Simulation summary

Crystal & Symmetry & Functional & Enthalpy of formation [eV per atom] \\
\hline
RbKIBr & Pmmn & DFT (PBE) & -1.60 \\